Calculated properties

In2Ir2O7 (Fd-3m) | r²SCAN | phonon free energy at 50 K 63 meV per atom | phonon free energy at 100 K 61 meV per atom | phonon free energy at 200 K 50 meV per atom | phonon free energy at 298 K 32 meV per atom | phonon free energy at 600 K -62 meV per atom | phonon free energy at 1000 K -242 meV per atom
tetragonal Th₂Pd₂In (P4/mbm) | r²SCAN | phonon free energy at 50 K 16 meV per atom | phonon free energy at 100 K 8 meV per atom | phonon free energy at 200 K -24 meV per atom | phonon free energy at 298 K -67 meV per atom | phonon free energy at 600 K -244 meV per atom | phonon free energy at 1000 K -539 meV per atom
post-titanite CaGe₂O₅ | r²SCAN | phonon free energy at 50 K 76 meV per atom | phonon free energy at 100 K 75 meV per atom | phonon free energy at 200 K 69 meV per atom | phonon free energy at 298 K 57 meV per atom | phonon free energy at 600 K -16 meV per atom | phonon free energy at 1000 K -166 meV per atom
monoclinic HfZr₂S₆ (C2/m) | r2SCAN+rVV10 | phonon free energy at 50 K 40 meV per atom | phonon free energy at 100 K 37 meV per atom | phonon free energy at 200 K 22 meV per atom | phonon free energy at 298 K -3 meV per atom | phonon free energy at 600 K -120 meV per atom | phonon free energy at 1000 K -334 meV per atom
monoclinic Al₂S₃ (Cc) | r²SCAN | phonon free energy at 50 K 53 meV per atom | phonon free energy at 100 K 51 meV per atom | phonon free energy at 200 K 39 meV per atom | phonon free energy at 298 K 19 meV per atom | phonon free energy at 600 K -82 meV per atom | phonon free energy at 1000 K -273 meV per atom
rhombohedral In₃O₃(PO₄) (R3m) | r²SCAN | phonon free energy at 50 K 74 meV per atom | phonon free energy at 100 K 72 meV per atom | phonon free energy at 200 K 60 meV per atom | phonon free energy at 298 K 41 meV per atom | phonon free energy at 600 K -51 meV per atom | phonon free energy at 1000 K -227 meV per atom
orthorhombic OsF₆ | r2SCAN+rVV10 | phonon free energy at 50 K 56 meV per atom | phonon free energy at 100 K 52 meV per atom | phonon free energy at 200 K 37 meV per atom | phonon free energy at 298 K 13 meV per atom | phonon free energy at 600 K -99 meV per atom | phonon free energy at 1000 K -302 meV per atom
trigonal BaCa₂As₂ (P-3m1) | r2SCAN+rVV10 | phonon free energy at 50 K 25 meV per atom | phonon free energy at 100 K 19 meV per atom | phonon free energy at 200 K -4 meV per atom | phonon free energy at 298 K -39 meV per atom | phonon free energy at 600 K -189 meV per atom | phonon free energy at 1000 K -448 meV per atom
tetragonal LaMgSi₂ (I4₁/amd) | r²SCAN | phonon free energy at 50 K 39 meV per atom | phonon free energy at 100 K 37 meV per atom | phonon free energy at 200 K 22 meV per atom | phonon free energy at 298 K -3 meV per atom | phonon free energy at 600 K -120 meV per atom | phonon free energy at 1000 K -334 meV per atom
orthorhombic CdBe₂Se₃ (Fdd2) | r²SCAN | phonon free energy at 50 K 45 meV per atom | phonon free energy at 100 K 41 meV per atom | phonon free energy at 200 K 25 meV per atom | phonon free energy at 298 K 0.0 meV per atom | phonon free energy at 600 K -118 meV per atom | phonon free energy at 1000 K -331 meV per atom
InGa7O12 (P-1) | r²SCAN | phonon free energy at 50 K 71 meV per atom | phonon free energy at 100 K 70 meV per atom | phonon free energy at 200 K 63 meV per atom | phonon free energy at 298 K 48 meV per atom | phonon free energy at 600 K -32 meV per atom | phonon free energy at 1000 K -193 meV per atom
monoclinic Rb₄K₂Fe₂O₅ (C2/m) | r2SCAN+U | phonon free energy at 50 K 35 meV per atom | phonon free energy at 100 K 30 meV per atom | phonon free energy at 200 K 8 meV per atom | phonon free energy at 298 K -25 meV per atom | phonon free energy at 600 K -165 meV per atom | phonon free energy at 1000 K -411 meV per atom
MgV(CO3)2 (R-3) | r2SCAN+U | phonon free energy at 50 K 110 meV per atom | phonon free energy at 100 K 109 meV per atom | phonon free energy at 200 K 104 meV per atom | phonon free energy at 298 K 93 meV per atom | phonon free energy at 600 K 31 meV per atom | phonon free energy at 1000 K -100 meV per atom
rhombohedral HgIn (R-3m) | r²SCAN | phonon free energy at 50 K 7 meV per atom | phonon free energy at 100 K -7 meV per atom | phonon free energy at 200 K -52 meV per atom | phonon free energy at 298 K -109 meV per atom | phonon free energy at 600 K -329 meV per atom | phonon free energy at 1000 K -680 meV per atom
orthorhombic TbCuB₅O₁₀ (Ibam) | r²SCAN | phonon free energy at 50 K 112 meV per atom | phonon free energy at 100 K 111 meV per atom | phonon free energy at 200 K 105 meV per atom | phonon free energy at 298 K 94 meV per atom | phonon free energy at 600 K 32 meV per atom | phonon free energy at 1000 K -99 meV per atom
monoclinic C₄H₁₂N₂NiO₆S₂ (P2₁/c) | r2SCAN+rVV10 | phonon free energy at 50 K 206 meV per atom | phonon free energy at 100 K 205 meV per atom | phonon free energy at 200 K 200 meV per atom | phonon free energy at 298 K 191 meV per atom | phonon free energy at 600 K 144 meV per atom | phonon free energy at 1000 K 44 meV per atom
Ba2CaF6 (Immm) | r²SCAN | phonon free energy at 50 K 37 meV per atom | phonon free energy at 100 K 34 meV per atom | phonon free energy at 200 K 18 meV per atom | phonon free energy at 298 K -8 meV per atom | phonon free energy at 600 K -129 meV per atom | phonon free energy at 1000 K -350 meV per atom
cubic Th₃Bi₄ (I-43d) | r2SCAN+rVV10 | phonon free energy at 50 K 14 meV per atom | phonon free energy at 100 K 6 meV per atom | phonon free energy at 200 K -27 meV per atom | phonon free energy at 298 K -72 meV per atom | phonon free energy at 600 K -253 meV per atom | phonon free energy at 1000 K -555 meV per atom
BiSbO3 (Pnnm) | r2SCAN+rVV10 | phonon free energy at 50 K 53 meV per atom | phonon free energy at 100 K 49 meV per atom | phonon free energy at 200 K 33 meV per atom | phonon free energy at 298 K 8 meV per atom | phonon free energy at 600 K -105 meV per atom | phonon free energy at 1000 K -312 meV per atom
monoclinic PdBr₂ (C2/c) | r2SCAN+rVV10 | phonon free energy at 50 K 23 meV per atom | phonon free energy at 100 K 16 meV per atom | phonon free energy at 200 K -10 meV per atom | phonon free energy at 298 K -48 meV per atom | phonon free energy at 600 K -209 meV per atom | phonon free energy at 1000 K -481 meV per atom
Y2B3C2 (Cmmm) | r²SCAN | phonon free energy at 50 K 89 meV per atom | phonon free energy at 100 K 88 meV per atom | phonon free energy at 200 K 82 meV per atom | phonon free energy at 298 K 69 meV per atom | phonon free energy at 600 K -3 meV per atom | phonon free energy at 1000 K -150 meV per atom
monoclinic ZnAl₂Te₂Se₂ (C2) | r2SCAN+rVV10 | phonon free energy at 50 K 32 meV per atom | phonon free energy at 100 K 27 meV per atom | phonon free energy at 200 K 6 meV per atom | phonon free energy at 298 K -25 meV per atom | phonon free energy at 600 K -164 meV per atom | phonon free energy at 1000 K -407 meV per atom
rhombohedral ZnNiFe₄O₈ (R3m) | r2SCAN+U | phonon free energy at 50 K 66 meV per atom | phonon free energy at 100 K 65 meV per atom | phonon free energy at 200 K 58 meV per atom | phonon free energy at 298 K 43 meV per atom | phonon free energy at 600 K -37 meV per atom | phonon free energy at 1000 K -201 meV per atom
monoclinic RbLa₂NbO₆ (C2/m) | r²SCAN | phonon free energy at 50 K 55 meV per atom | phonon free energy at 100 K 53 meV per atom | phonon free energy at 200 K 40 meV per atom | phonon free energy at 298 K 19 meV per atom | phonon free energy at 600 K -83 meV per atom | phonon free energy at 1000 K -275 meV per atom